Calculated properties

Formula; Case; Functional; Remark; Electrons donated by the defect to the electrode (Bader); Bader partial charge of N [e]
interstitial N in a stack of monoclinic HfO2(010) between TiN(001) electrodes; 2.1 Å from the electrode's outer plane at interface 1, 9.4×10¹³ per cm²; LAK; "one site in one model; the defect moves or rebonds away from this site"; -1.46; -1.86